transition-state theory on rev-vdW-DF2//r2SCAN+rVV10 gives MoCl5 adsorbed on a full inhibitor layer of butyltrihydroxysilane (bound by Si(nBu)(OH)3 + H* → SiC4H11O2* + H2O; 2.8 per nm²) on a-SiO2 slab with 4.1 surface OH per nm² (in-plane cell area 1.45 nm²) (remark: not checked against measurements; one patch of a glass that a learned potential made; the slab has a lower form; with estimated vibrations) an Arrhenius desorption activation energy of the intact molecule at 400 °C of 0.91 eV, a log10 of the molecular desorption rate constant in s⁻¹ at 250 °C of 8.7, a log10 of the molecular desorption rate constant in s⁻¹ at 400 °C of 10.7 and a log10 of the molecular desorption rate constant in s⁻¹ at 550 °C of 11.9.
ωB97M-V//ωB97X-D3(BJ) gives the gas-phase ion-pair formation e⁻ + TiCpMe3 → TiMe3⁺ + Cp⁻ + e⁻ (remark: not checked against measurements) a thermodynamic threshold energy at 0 K of 8.86 eV.
HSE06 on r2SCAN geometries gives an O atom (neighbours In at 2.08 Å (which has 5 O), In at 2.08 Å (5 O), In at 2.18 Å (5 O); 2.66 Å from the defect) at an O vacancy (charge +1; the missing O was bonded to 2 In and 2 Zn; nearest metals Zn at 1.9 Å, In at 2.1 Å, In at 2.4 Å, Ga at 3.0 Å and Zn at 3.4 Å) in InGaZnO4 with an amorphous structure (remark: a learned potential made the glass; it may ionize in a larger cell; this form is never the stable one in HSE06) a local s spin magnetization inside the PAW sphere of 0.006 electrons and a l = 1 projected spin population in the atom's PAW augmentation sphere of 0.040 electrons.
LAK + Landauer transport gives Al substituting for Ni at the Σ3 (112)[1-10] symmetric tilt grain boundary in CsCl-type NiAl (solute coverage 4.98 atoms/nm²) (remark: the same calculation in r2SCAN missed its lab check on pure metals' clean boundaries; the solute changed the boundary's structure; may not be converged) a Δγ_GB (specific resistance change from the clean GB) of 0.239 fΩ m², an ASR (area-specific resistance) of 0.545 fΩ m², a ⟨R⟩, average electron reflection probability of 36.3 % and an area-normalised Landauer conductance, G/A of 0.6662 ×10¹⁵ S/m².
rev-vdW-DF2 predicts that the reaction Ti(NH3)Cp2* → Ti(NH3)(Cp)* + (Cp)* on N/Ti-terminated TiN(100) (remark: this method missed its lab check; DFT didn't follow the whole path) has an E_TS − E_IS, with the adsorbed reactant as initial state of 0.41 eV.
r2SCAN+rVV10 predicts that the reaction P=O + HF → P(F)-OH of one molecule with one P=O bond in phosphosilicate glass with one P to eight Si (modelled as Si32P4O74) (lowest found in a search over such bonds) (remark: barely checked against measurements; the glass is a bond-switching model; probably about 0.2 eV too low, to judge by coupled cluster on molecules) has a transition-state energy relative to the gas-phase molecule and pristine glass of -0.05 eV.
DD-RSH-CAM predicts that cadmium substituting for tungsten (CdW) in 2H-tungsten diselenide (P63/mmc) has a minimum stable charge q_min of -2 e.
r2SCAN+rVV10 predicts that a free-standing (10-10) film of 6 cation layers cut from wurtzite (P63mc) AlN (2×1 cell, with 2 H2O taken up on each face per 31 Å² cell) (remark: not checked against measurements) has an average bond length of 3-fold coordinated surface O of 1.81 Å, a Bader partial charge averaged over surface oxygen atoms bridging 3 cations of -1.70 e, a mean cation–OH bond distance for 1-fold coordinated OH at the surface of 1.73 Å and a mean Bader charge q_B of surface OH ligands bound to 1 metal centre of -0.85 e.
r2SCAN meta-GGA predicts that an oxygen interstitial (O_{i}) in cubic copper (Cu) (Fm-3m) (p(H2O) = p(H2) = 1 bar, assuming no compound formation) (remark: this method missed its lab check on heats of solution) has a base-10 logarithm of the solid solubility of oxygen at 100 °C in atoms per matrix atom of -34.0, a base-10 logarithm of the solid solubility of oxygen at 400 °C in atoms per matrix atom of -19.7 and a base-10 logarithm of the solid solubility of oxygen at 800 °C in atoms per matrix atom of -13.0.
B2GP-PLYP-D3(BJ)//ωB97X-D3(BJ) gives the gas-phase dissociative ionization e⁻ + GeF(dmamp) → Ge(dmamp)⁺ + F + 2 e⁻ (dmamp: 1-dimethylamino-2-methyl-2-propoxo) (remark: not checked against measurements) a thermodynamic threshold energy at 0 K of 10.80 eV.
ωB97M-V//ωB97X-D3(BJ) predicts that the gas-phase dissociative ionization e⁻ + GaMe3(PH3) → GaMe2(PH3) + CH3⁺ + 2 e⁻ (remark: not checked against measurements) has a thermodynamic threshold energy at 0 K of 13.00 eV.
r2SCAN+rVV10 predicts that one Xe atom in non-crystalline SiC hydrogenated to 42 at.% H (cell formula Si40C44H60) (at the top of the barrier in one periodic cell's bottleneck, closest contact 2.53 Å between Xe of the gas and H of the glass, opening centred 1.45 Å from the nearest atom of the undisturbed structure) (remark: the glass is a bond-switching model) has an ω_harm of the guest (highest mode, fixed host) of 130 cm^-1 and a 2nd highest harmonic normal-mode frequency of the gas species with the glass network fixed of 80 cm^-1.